DFT results

Calculations on BiInCa2As in P21/m with r2SCAN+rVV10 yield a Fermi-level DOS projected onto As 4p orbitals (per eV per As atom) of 0.027.
Calculations on CoNi5 in P-6m2 with r2SCAN yield a ħω_p of 6.94 eV, a root-mean-square Fermi velocity of 4.04 ×10⁵ m/s, a product of electrical resistivity ρ and carrier mean free path λ of 5.40 ×10⁻¹⁶ Ω m², a minimum plasma frequency of 6.18 eV, a max. plasma freq. of 7.29 eV and a resistivity–mean free path product along the best axis of 4.51 ×10⁻¹⁶ Ω m².
Calculations on Cm2SiO4(CO3) in P-1 with r2SCAN yield an electron density-of-states effective mass of 30 m₀, a Nc at 300 K of 4.1e+21 cm^-3, a CB1–CB2 separation within the CBM spin channel of 0.01 eV, a mh* of 7.8 m₀, an effective hole mass for density of states calculations of 8.6 m₀ and an effective valence band density of states (300 K) of 6.3e+20 cm^-3.
Calculations on YScO2Te in P21/m with r2SCAN yield an atomic volume of 18.7 Å3/atom.
With r2SCAN, we obtain for Pt7InGe2 in I4/mmm an E_form of -0.44 eV atom⁻¹.
Calculations on CdRh3Lu2 in P-3m1 with r2SCAN yield a CIE 1976 lightness of 77, an a* value of 0.00, a b* (CIELAB color) of 10 and a C*ab of 10.
Calculations on MnRb2Cl6 in Fm-3m with HSE06 yield a calculated smallest direct band-gap energy Eg,dir of 2.06 eV.
Calculations on InMgNa2F7 in Pnma with r2SCAN yield an E_form of -3.19 eV atom⁻¹.
With r2SCAN+rVV10, we obtain for CdHgMg2Se4 in I-42m a pressure coefficient of the band gap dE_g/dP of 54.8 meV/GPa, a calculated band gap volume deformation potential of -2.84 eV, a calculated rate of change of the minimum vertical gap with the natural logarithm of volume of -2.84 eV and a bulk modulus of elasticity of 51.9 GPa.
Calculations on ZnIr5Ti6 in C2/m with r2SCAN yield an interband ε2 at 0.5 eV of 28, an interband ε2 at 0.75 eV of 32, an interband ε2 at 1 eV of 36, an interband ε2 at 1.25 eV of 41, an interband ε2 at 1.5 eV of 38 and an interband ε2 at 2 eV of 28.
Calculations on AlGa4Cu3Sr2 in P-4m2 with r2SCAN yield a stiffness matrix element C11 of 129 GPa, a stiffness matrix element C12 of 21.7 GPa, a stiffness matrix element C13 of 55.7 GPa, a stiffness matrix element C33 of 104 GPa, a stiffness matrix element C44 of 45.5 GPa and a stiffness matrix element C66 of 29.7 GPa.
With HSE06, we obtain for In3Hg2Ag3Te8 in P-4 a calculated smallest direct band-gap energy Eg,dir of 0.69 eV, a calculated Eg^SOC of 0.44 eV and a calculated direct band gap with SOC of 0.44 eV.
With HSE06, we obtain for CuPbKCl6 in C2 a calculated band gap of 0.87 eV.
With r2SCAN, we obtain for Pd2Se3 in C2/m an average Bader charge of Pd of 0.24 e and an average Bader charge of Se of -0.16 e.
With r2SCAN+rVV10, we obtain for SrRbSbCl6 in P312 an average Bader charge of Rb of 0.88 e, an average Bader charge of Sr of 1.63 e, an average Bader charge of Sb of 1.72 e and an average Bader charge of Cl of -0.70 e.
Calculations on PaPb2K3O6 in P-3m1 with r2SCAN yield an effective mass of holes in the a–b plane of 2.3 m₀ and a hole effective mass along c of 1.5 m₀.
Calculations on Zn2Ag3Y in P63/mmc with r2SCAN yield a Fermi-level DOS projected onto Y 4d orbitals (per eV per Y atom) of 1.05, a Fermi-level DOS projected onto Ag 4d orbitals (per eV per Ag atom) of 0.045 and a Fermi-level DOS projected onto Zn 3d orbitals (per eV per Zn atom) of 0.008.
Calculations on Sn2NiBa3O9 in P-3m1 with r2SCAN+U yield an E_form of -2.21 eV atom⁻¹.
With r2SCAN+U, we obtain for Li2NiCoP2O8 in P21/m an effective electron mass in the b direction of 11 m₀.
With r2SCAN, we obtain for Pd3Ag2As2 in C2/m an E_form of -0.20 eV atom⁻¹.
With r2SCAN+U, we obtain for UK2RbBr6 in R3 an effective mass of electrons along the crystallographic c axis of 30 m₀.
Calculations on Ga2Fe2LaB in P4/mmm with r2SCAN yield an absorption cross section per unit volume of a small sphere in water from 400 to 700 nm of 15 μm²/μm³ and an absorption cross section per unit volume of a small sphere in water from 700 to 1350 nm of 6.0 μm²/μm³.
Calculations on SnZn2Ir4Fe in P4/mmm with HSE06 yield a calculated band gap of 0.00 eV.
Calculations on MoNb6Ta in Cmmm with r2SCAN yield a stiffness matrix element C44 of 65.1 GPa, a stiffness matrix element C55 of 26.0 GPa and a stiffness matrix element C66 of 17.6 GPa.
Calculations on HfTaMo in I4mm with r2SCAN yield a product of resistivity and electron mean free path along the least favourable axis of 16.0 ×10⁻¹⁶ Ω m².
Calculations on TcBa3LiO6 in C2/c with HSE06 yield a calculated smallest direct band-gap energy Eg,dir of 1.46 eV.
With r2SCAN, we obtain for Ga12RhLa2 in P4/nbm an electronic DOS at the Fermi energy of 0.18 per eV per atom.
Calculations on Pd4Sr2Si3 in Cmce with r2SCAN yield a mean Bader atomic volume of strontium of 17.0 Å³, a mean Bader atomic volume of palladium of 20.2 Å³ and a mean Bader atomic volume of silicon of 16.7 Å³.
With r2SCAN with spin–orbit coupling, we obtain for C20H20S4Sn in I-4 a valence-band spin splitting Δv of 2 meV and a conduction-band spin splitting of 0.00 meV.
Calculations on C12H21N2NaS in P-1 with r2SCAN+rVV10 yield an E_form of -0.14 eV atom⁻¹.
With r2SCAN+rVV10, we obtain for PaRb2CsS4 in C2/m an effective mass of electrons of 7.40 m₀.
With r2SCAN, we obtain for Mn3Cu3Se8 in R-3m an electronic DOS at the Fermi energy of 0.58 per eV per atom.